Calculated properties

PBE+D3 run on Al3In [R-3m], point defect H_{i}^×, -1.5% biaxial (111) strain, 36-atom supercell, In-rich conditions (remark: doubtful: it includes the strain energy of another functional's geometry) finished: formation energy = 0.49 eV
PET-OMat-S (machine-learned potential) run on ThGeSe [I4/mmm], point defect V_{Se}^×, 30-atom supercell, referenced to the pure elements finished: formation energy = 4.06 eV
r2SCAN+rVV10 run on Hf3SSe5 [P3m1], neutral S vacancy, 63-atom cell, from the pure elements (remark: doubtful: it includes the strain energy of another functional's geometry) finished: formation energy = 4.54 eV
PET-OMAD-S (machine-learned potential) run on B19 TiPt [Pmma], point defect V_{Pt}^×, 32-atom supercell, Ti-rich conditions finished: formation energy = 1.39 eV
optB88-vdW run on Si7C [C2/m], point defect V_{Si}^× (site 1 of 7), 32-atom supercell, Si-rich conditions (remark: doubtful: it includes the strain energy of another functional's geometry) finished: formation energy = 1.79 eV
WC run on Ga5PAs4 [Cm], point defect V_{As}^× (site 1 of 4), 30-atom supercell, referenced to the pure elements finished: formation energy = 3.07 eV
PET-OMat-S (machine-learned potential) run on TiSeS [P-3m1], point defect V_{S}^×, 24-atom supercell, referenced to the pure elements (remark: doubtful: it includes the strain energy of another functional's geometry) finished: formation energy = 2.21 eV
DFT (PBEsol) run on rhombohedral bismuth iron oxide [R3c], point defect V_{Bi}^×, 30-atom supercell, referenced to the pure elements finished: formation energy = 3.41 eV